CuPt2S4 (space group P2/m) | r2SCAN | mean static permittivity: 17.9 | mean polar phonon: 26 meV | mean phonon: 29 meV
CdMg2Te3 (space group Cc) | r2SCAN | mean static permittivity: 8.1 | mean polar phonon: 28 meV | mean phonon: 18 meV